1. P42/nmc-phase ZrO2 whose cation sites are 3.12% Al and whose anion sites are 1.56% H, zero external stress, random alloy modelled by one Zr31AlO63H SQS: r2SCAN+rVV10 mean qB(Al) 2.58 e, mean qB(Zr) 2.69 e, mean qB(O) -1.36 e, mean qB(H) -0.61 e